First-principles data

r²SCAN gives an atomically thin sheet of Hf2Zr2SeS3Te4 an E_mix (reference: HfZrSe2Te2 and HfZrS2Te2 sheets of the same type) of -0.087 meV per atom.